Calculated properties

1. pair of neutral F and Ar atoms in vacuum, lowest electronic state found, positive if the Ar end is positive: scalar-relativistic r2SCAN dipole moment with the atoms 0.35 Å apart 2.30 D, dipole moment with the atoms 0.4 Å apart 0.17 D, dipole moment with the atoms 0.45 Å apart -1.86 D, dipole moment with the atoms 0.5 Å apart 0.57 D, dipole moment with the atoms 0.6 Å apart 0.15 D, dipole moment with the atoms 0.7 Å apart -0.72 D
2. gaseous Rh(C5H7O3)3 (C5H7O3 has SMILES COC(=O)C=C(C)[O-]), from the crystal with space group P-1, 2 formula units per primitive cell, hypothetical packing copied from the Al analogue: rev-vdW-DF2 electric dipole moment 2.35 D, mean r(Rh–O) 2.008 Å
3. gaseous GaCl(OMe), name: chloro(methoxo)gallium: ωB97M-V without VV10//ωB97X-D3(BJ) electric dipole moment 3.00 D
4. pair of neutral Si and Sb atoms in vacuum, lowest electronic state found, positive if the Sb end is positive: scalar-relativistic r2SCAN dipole moment with the atoms 0.7 Å apart 1.60 D, dipole moment with the atoms 0.8 Å apart 2.07 D, dipole moment with the atoms 0.9 Å apart 1.55 D, dipole moment with the atoms 1 Å apart 1.08 D, dipole moment with the atoms 1.1 Å apart 0.74 D, dipole moment with the atoms 1.2 Å apart 0.50 D
5. gaseous Ni(CO)2(PF3), name: dicarbonyl(trifluorophosphine)nickel: ωB97M-V without VV10//ωB97X-D3(BJ) electric dipole moment 0.65 D
6. gaseous Ga(OiPr): PBE0-D3(BJ) molecular dipole moment 0.63 D, HOMO energy, E_HOMO -7.05 eV, theoretical HOMO–LUMO gap 6.07 eV, E_ZPE 254.8 kJ mol⁻¹, S°(298 K) 352 J/(mol K), harmonic wavenumber of the strongest infrared band 1200 cm-1
7. gaseous PH(NMe2), name: (dimethylamido)hydridophosphorus: ωB97M-V without VV10//ωB97X-D3(BJ) electric dipole moment 2.24 D
8. gaseous In(CH3)Cl2: ωB97X-D3(BJ) electric dipole moment 3.75 D
9. gaseous AlMe2(NEtMe): PBE0-D3(BJ) molecular dipole moment 0.22 D, HOMO energy, E_HOMO -6.13 eV, theoretical HOMO–LUMO gap 5.76 eV, E_ZPE 477.3 kJ mol⁻¹, S°(298 K) 441 J/(mol K), harmonic wavenumber of the strongest infrared band 1224 cm-1
10. gaseous Sn(OtBu)2, name: bis(tert-butoxo)tin: ωB97M-V without VV10//ωB97X-D3(BJ) electric dipole moment 2.04 D
11. gaseous Ga2(NHtBu)2Cl4, from the crystal with space group P21/c, 2 formula units per primitive cell: rev-vdW-DF2 electric dipole moment 0.00 D, lowest harmonic vibrational wavenumber 9 cm-1, mean r(Ga–Cl) 2.165 Å, mean r(Ga–N) 2.005 Å
12. gaseous Zn(SiF2CH3)(CH3): ωB97X-D3(BJ) electric dipole moment 2.41 D
13. gaseous [Sr(acac)2]2, acac: acetylacetonato: PBE0-D3(BJ) molecular dipole moment 2.52 D, HOMO energy, E_HOMO -6.26 eV, theoretical HOMO–LUMO gap 5.18 eV, E_ZPE 1177.2 kJ mol⁻¹, S°(298 K) 985 J/(mol K), harmonic wavenumber of the strongest infrared band 1576 cm-1
14. gaseous SbH3: PBE0-D3(BJ) molecular dipole moment 0.26 D, HOMO energy, E_HOMO -7.52 eV, theoretical HOMO–LUMO gap 7.17 eV, E_ZPE 50.2 kJ mol⁻¹, S°(298 K) 233 J/(mol K), harmonic wavenumber of the strongest infrared band 1971 cm-1
15. gaseous Si(iPr)Cl2, name: dichloro(isopropyl)silicon: ωB97M-V without VV10//ωB97X-D3(BJ) electric dipole moment 2.24 D
16. gaseous GeHF3, name: trifluorogermane: ωB97M-V without VV10//ωB97X-D3(BJ) electric dipole moment 2.57 D
17. gaseous Cu(C7H10)(C5F7O2) (C7H10 has SMILES C=C(C)C#CCC, C5F7O2 has SMILES O=C(C(F)=C([O-])C(F)(F)F)C(F)(F)F), from the crystal with space group P21/c, 4 formula units per primitive cell: rev-vdW-DF2 electric dipole moment 6.22 D, lowest harmonic vibrational wavenumber 23 cm-1, mean r(Cu–O) 1.942 Å, mean r(Cu–C) 1.942 Å
18. gaseous LaCp2(SH): PBE0-D3(BJ) molecular dipole moment 3.89 D, HOMO energy, E_HOMO -6.49 eV, theoretical HOMO–LUMO gap 4.90 eV, E_ZPE 460.0 kJ mol⁻¹, S°(298 K) 489 J/(mol K), harmonic wavenumber of the strongest infrared band 790 cm-1
19. an isolated pair of neutral Ne and Sr atoms, lowest electronic state found, positive if the Sr end is positive: scalar-relativistic r2SCAN dipole moment with the atoms 3 Å apart -1.25 D, dipole moment with the atoms 3.25 Å apart -0.96 D, dipole moment with the atoms 3.5 Å apart -0.70 D
20. gaseous HgBr2, from the crystal with space group Cmc21, 2 formula units per primitive cell: rev-vdW-DF2 electric dipole moment 0.00 D, lowest harmonic vibrational wavenumber 64 cm-1, mean r(Hg–Br) 2.420 Å
21. pair of neutral Ta and Pt atoms in vacuum, lowest electronic state found, positive if the Pt end is positive: scalar-relativistic r2SCAN dipole moment with the atoms 1.6 Å apart -0.21 D, dipole moment with the atoms 1.8 Å apart -0.79 D, dipole moment with the atoms 2 Å apart -1.41 D
22. pair of neutral S and Xe atoms in vacuum, lowest electronic state found, positive if the Xe end is positive: scalar-relativistic r2SCAN dipole moment with the atoms 3.25 Å apart 0.83 D
23. gaseous NiHCl: PBE0-D3(BJ) molecular dipole moment 2.24 D, HOMO energy, E_HOMO -8.61 eV, theoretical HOMO–LUMO gap 4.40 eV, E_ZPE 16.0 kJ mol⁻¹, S°(298 K) 268 J/(mol K), harmonic wavenumber of the strongest infrared band 1945 cm-1
24. gaseous CH4: ωB97X-D3(BJ) electric dipole moment 0.00 D
25. gaseous ZrCl3(dmp), name: trichloro(3-dimethylaminopropyl)zirconium: ωB97M-V without VV10//ωB97X-D3(BJ) electric dipole moment 6.27 D
26. gaseous Si2I6, from the crystal with space group Pnma, 4 formula units per primitive cell: rev-vdW-DF2 electric dipole moment 0.00 D, lowest harmonic vibrational wavenumber 16 cm-1, mean r(Si–I) 2.456 Å, mean Si-Si bond length 2.355 Å
27. gaseous Ti(C16H22N2Si)(NMe2)2 (C16H22N2Si has SMILES Cc1c(C)c(C)[c-]([Si](C)(C)[N-]c2ccccn2)c1C), from the crystal with space group P21/c, 4 formula units per primitive cell: rev-vdW-DF2 electric dipole moment 3.00 D, mean r(Ti–N) 1.957 Å, mean r(Ti–C) 2.416 Å
28. gaseous GeCp(OH), name: (cyclopentadienyl)(hydroxo)germanium: ωB97M-V without VV10//ωB97X-D3(BJ) electric dipole moment 1.22 D
29. pair of neutral Sc and As atoms in vacuum, lowest electronic state found, positive if the As end is positive: scalar-relativistic r2SCAN dipole moment with the atoms 0.25 Å apart -1.55 D, dipole moment with the atoms 0.3 Å apart -2.44 D, dipole moment with the atoms 0.35 Å apart -2.97 D, dipole moment with the atoms 0.4 Å apart -4.08 D, dipole moment with the atoms 0.45 Å apart -3.98 D, dipole moment with the atoms 0.5 Å apart -3.02 D
30. gaseous RuO2(SiH3O)(OH): ωB97X-D3(BJ) electric dipole moment 1.84 D
31. gaseous NbF5(NHMe2): PBE0-D3(BJ) molecular dipole moment 4.89 D, HOMO energy, E_HOMO -9.33 eV, theoretical HOMO–LUMO gap 6.90 eV, E_ZPE 283.1 kJ mol⁻¹, S°(298 K) 450 J/(mol K), harmonic wavenumber of the strongest infrared band 670 cm-1
32. gaseous Ir(CH2CHCH2)(SiH2Cl)Cl(CO)3: ωB97X-D3(BJ) electric dipole moment 3.98 D